Calculations on SnPdCa (101) (Pnma, no. 62) (Ca termination above Pd, Ca and Sn) with DFT (r2SCAN) yield a tensile surface stress τ averaged over in-plane directions of 0.5 N/m.
With DFT (r2SCAN), we obtain for Au7Rb3 (010) (Cmmm, no. 65) (half a plane of Au termination above Rb) a tensile surface stress τ averaged over in-plane directions of 0.7 N/m.
Calculations on the (110) surface of Tl (Im-3m) (ending in Tl over Tl) with DFT (r2SCAN) yield a tensile surface stress τ averaged over in-plane directions of 0.9 N/m.
Calculations on Heusler AlTiCo2 (110) (Fm-3m, no. 225) (AlTiCo2 termination above AlTiCo2) with DFT (r2SCAN) yield a tensile surface stress τ averaged over in-plane directions of 1.9 N/m.
With DFT (r2SCAN), we obtain for the (001) surface of cotunnite-type SrH2 (Pnma) (ending in H over Sr) a tensile surface stress τ averaged over in-plane directions of -0.4 N/m.
With DFT (r2SCAN), we obtain for Sn3La6O2 (001) (I4/mmm, no. 139) (La termination above Sn) a tensile surface stress τ averaged over in-plane directions of 0.5 N/m.
Calculations on ZnCaBaP2 (100) (Cmc2_1, no. 36) (ZnCaBaP2 termination above ZnCaBaP2) with r2SCAN+rVV10 yield a tensile surface stress τ averaged over in-plane directions of 0.1 N/m.
Calculations on Ir2Ru (0001) (P-3m1, no. 164) (Ir termination above Ru) with DFT (r2SCAN) yield a tensile surface stress τ averaged over in-plane directions of 4.3 N/m.
With DFT (r2SCAN), we obtain for the (113) surface of Co8Pt3 (C2/m) (ending in Co8Pt3 over Co8Pt3) a tensile surface stress τ averaged over in-plane directions of 2.6 N/m.
Calculations on the (010) surface of BaCrP2O7 (P-1) (ending in 2 O over Cr) with r2SCAN+U yield a tensile surface stress τ averaged over in-plane directions of 0.6 N/m.
With r2SCAN+U, we obtain for NaFe(SO4)F·2H2O (001) (P2_1/m, no. 11) (O termination above O and 2 H) a tensile surface stress τ averaged over in-plane directions of 0.1 N/m.
With r2SCAN+U, we obtain for Na2VO8P2 (010) (P2_1/c, no. 14) (O termination above Na) a tensile surface stress τ averaged over in-plane directions of 0.7 N/m.
Calculations on RuNb2B2 (100) (P4/mnc, no. 128) (half a plane of Ru termination above 2 B) with DFT (r2SCAN) yield a tensile surface stress τ averaged over in-plane directions of 4.9 N/m.
With DFT (r2SCAN), we obtain for CuYSi (0001) (P6_3/mmc, no. 194) (half a plane of Y termination above CuSi) a tensile surface stress τ averaged over in-plane directions of 0.0 N/m.
With DFT (r2SCAN), we obtain for Pd2BaSi2 (110) (Cmcm, no. 63) (2 Si termination above BaPd2) a tensile surface stress τ averaged over in-plane directions of 1.0 N/m.
With r2SCAN+rVV10, we obtain for NaCl-type LaTe (110) (LaTe termination above LaTe) a tensile surface stress τ averaged over in-plane directions of 0.8 N/m.
With DFT (r2SCAN), we obtain for Magnéli phase V6O11 (103) (half a plane of O termination above half a plane of O, 2 O and 2 O) a tensile surface stress τ averaged over in-plane directions of 0.9 N/m.
Calculations on InBa (010) (Cmcm, no. 63) (Ba termination above Ba and 2 In) with DFT (r2SCAN) yield a tensile surface stress τ averaged over in-plane directions of 0.6 N/m.
With DFT (r2SCAN), we obtain for ZrY2S5 (001) (Pnma, no. 62) (S termination above 3 S) a tensile surface stress τ averaged over in-plane directions of 2.3 N/m.
Calculations on P2S7 (100) (P2_1/c, no. 14) (S termination above S, P, S, S and S) with r2SCAN+rVV10 yield a tensile surface stress τ averaged over in-plane directions of 0.0 N/m.
With DFT (r2SCAN), we obtain for the (101) surface of LaZn2Al2 (I4/mmm) (ending in Zn over Al) a tensile surface stress τ averaged over in-plane directions of 1.1 N/m.
Calculations on the (100) surface of TaFeGe (Pnma) (ending in Ta over Fe) with DFT (r2SCAN) yield a tensile surface stress τ averaged over in-plane directions of -3.9 N/m.
With DFT (r2SCAN), we obtain for ZnSc3N (111) (Pm-3m, no. 221) (half a plane of N termination above Sc3Zn) a tensile surface stress τ averaged over in-plane directions of -0.1 N/m.
With DFT (r2SCAN), we obtain for Al3RhLa2 (10-10) (P6_3/mmc, no. 194) (2 La termination above Al) a tensile surface stress τ averaged over in-plane directions of 2.5 N/m.
Calculations on MoZr5 (20-1) (C2/m, no. 12) (half a plane of Zr termination above Zr and Zr) with DFT (r2SCAN) yield a tensile surface stress τ averaged over in-plane directions of 1.3 N/m.
With DFT (r2SCAN), we obtain for MgCu2-type Ni2Sc (100) (half a plane of Sc termination above 2 Ni) a tensile surface stress τ averaged over in-plane directions of 1.7 N/m.
Calculations on Ru2YGe2 (001) (I4/mmm, no. 139) (half a plane of Y termination above Ge) with DFT (r2SCAN) yield a tensile surface stress τ averaged over in-plane directions of 0.3 N/m.
Calculations on PtCaGe2 (010) (Cmcm, no. 63) (CaGe2 termination above 2 Pt) with DFT (r2SCAN) yield a tensile surface stress τ averaged over in-plane directions of 1.7 N/m.
Calculations on the (10-11) surface of Ti5CuSb3 (P63/mcm) (ending in half a plane of Ti2Cu over Sb) with DFT (r2SCAN) yield a tensile surface stress τ averaged over in-plane directions of 2.0 N/m.
Calculations on Mo2Ba3O7 (001) (I4/mmm, no. 139) (O termination above Ba) with r2SCAN+U yield a tensile surface stress τ averaged over in-plane directions of 1.1 N/m.
With DFT (r2SCAN), we obtain for c-Zr3N4 (100) (I-43d, no. 220) (half a plane of Zr termination above 2 N) a tensile surface stress τ averaged over in-plane directions of 3.0 N/m.
With r2SCAN+rVV10, we obtain for MnPS3 (011) (C2/m, no. 12) (half a plane of S termination above half a plane of S, MnP, half a plane of S and 2 S) a tensile surface stress τ averaged over in-plane directions of 0.2 N/m.